Compound	Space group	Case	Theory	Work function [eV]
Mg4RhCu (100) surface	I422, no. 97	12.6 Å thick film	WC	3.00
La3BiS2 (11-20) surface	P-3m1, no. 164	6.4 Å thick film	DFT (PBEsol)	3.01
YScSb2	P-3m1	(11-20) surface, 12.6 Å film	hybrid DFT (HSE06)	4.15
Hf6CuZn5 (001) surface	Immm, no. 71	20.7 Å thick film	DFT (PBEsol)	4.40